r2SCAN+rVV10 predicts that tetragonal Mo5Si3(110) grown on trigonal Te(10-10) (remark: this method failed a lab check: work of separation) has an interfacial work of separation of 2.58 J/m². r2SCAN+rVV10 gives cubic CaTe(100) grown on hexagonal MoTe2(0001) an interfacial work of separation of 0.299 J/m², a shortest nearest-neighbor distance across the interface of 3.92 Å and a dipole-induced potential shift at the interface of -0.0990 eV.